amorphous MoO3 slab model of molybdenum native oxide with 4.1 OH/nm² compared to an amorphous SiO2 slab with 4.1 OH/nm², initial uptake of tricarbonyl(trimethylenemethane)ruthenium after the inhibitor acetic acid (100 Pa; a layer with a one-molecule gap in each cell wherever it stays), precursor pressure at the surface 10 Pa by transition-state theory on rev-vdW-DF2//r2SCAN+rVV10 (no better than guessing on published processes) (remark: this method missed its lab check on sticking probabilities; first steps on ideal surfaces, not a film's selectivity; one patch of a glass that a learned potential made; the limits are for a further step that takes 1 s or no time; the reference surface relaxed to a lower form; the slab has a lower form; this approach missed its lab check on selectivity; uptake on oxidised Mo is rough) → lower limit of log10 of the uptake rate on oxidized Mo over that on SiO2 at 150 °C 1.4, upper end of the estimated range of log10 of the oxidized Mo to SiO2 uptake rate ratio at 150 °C 4.8